DFT results

- CsRb3H4 (Pm-3m, #221): SCAN CBM effective mass 0.48 m0
- Rb2NaAgTi2O6 (C2, #5): r2SCAN CBM effective mass 1.10 m0
- Hf6SnSiO16 (C2/m, #12): TPSS CBM effective mass 0.53 m0
- PdPt3Se4S4 (P-1, #2): PBEsol CBM effective mass 0.59 m0
- AgCuBr2 (R3m, #160): PBE+U CBM effective mass 0.21 m0
- Y4Sc2InGaN8 (Cm, #8): PBE CBM effective mass 0.32 m0
- SiS2 (P21/c, #14), 2D sheet, 3 monolayers: PBE+D3(BJ) CBM effective mass 0.84 m0
- CsRbBi2F8 (P2/m, #10): PBEsol (remark: doubtful) CBM effective mass 1.31 m0
- PbGeO4 (Pmn21, #31): AM05 CBM effective mass 0.92 m0
- SbAsI6 (R3, #146): PBE+D3(BJ) (remark: doubtful) CBM effective mass 0.50 m0
- In2AlGaTe4 (P3m1, #156): rSCAN CBM effective mass 0.29 m0
- 3R-MoSe2 (R3m, #160), 2D sheet, 4 monolayers: TPSS CBM effective mass 0.65 m0
- InGaAl4P4As2 (C2, #5): PBEsol (remark: doubtful) CBM effective mass 0.37 m0
- In2PBr (Pmn21, #31), 2D sheet, 2 monolayers: PBE+D3(BJ) CBM effective mass 0.28 m0
- In3AlGaP5 (Cm): PBE CBM effective mass 0.08 m0
- Mg3Zn2CdS3Se3 (Cm, #8): PBE CBM effective mass 0.17 m0